Simulation summary

compound; space group; theory; result
Ba2GeS4; Ama2; r2SCAN+rVV10 shifted to the HSE06 gap; "na(589 nm) 2.26; b-axis refractive index at 589 nm 2.21; index of refraction for c-polarized light (589 nm) 2.27"
Sr3BiN; P63/mmc, no. 194; r2SCAN+rVV10 shifted to the HSE06 gap; "real part of the refractive index at 589 nm with the electric field perpendicular to c 3.71; index of refraction for c-polarized light (589 nm) 3.45"
SrCd2As2; P-3m1; r2SCAN+rVV10 shifted to the HSE06 gap; "real part of the refractive index at 589 nm with the electric field perpendicular to c 3.79; index of refraction for c-polarized light (589 nm) 3.65"
Be(NH3)4Cl2; Pna21, no. 33; r2SCAN+rVV10 shifted to the HSE06 gap; "na(589 nm) 1.59; b-axis refractive index at 589 nm 1.59; index of refraction for c-polarized light (589 nm) 1.60"
C6H13Cl2NO2PtS; P-1, no. 2; r2SCAN+rVV10 shifted to the HSE06 gap; "refractive index at 589 nm at 27° to the c axis 1.72; principal refractive index at 589 nm (43° from b) 1.82; 589 nm refractive index along an indicatrix axis inclined at 42° to a 1.84"
KCa2NpBr8; P2/m; r2SCAN+rVV10 shifted to the HSE06 gap; "refractive index at 589 nm at 19° to the c axis 1.73; b-axis refractive index at 589 nm 1.75; 589 nm refractive index along an indicatrix axis inclined at 19° to a 1.77"
Ba2MoO5; P1, no. 1; r2SCAN shifted to the HSE06 gap; "principal refractive index at 589 nm (44° from b) 1.91; 589 nm refractive index along an indicatrix axis inclined at 44° to a 1.92; index of refraction for c-polarized light (589 nm) 1.98"
Cu(HSeO3)2·2H2O; P21/c, no. 14; r2SCAN+rVV10 shifted to the HSE06 gap; "b-axis refractive index at 589 nm 1.72; na(589 nm) 1.76; refractive index along c* at a wavelength of 589 nm 1.83"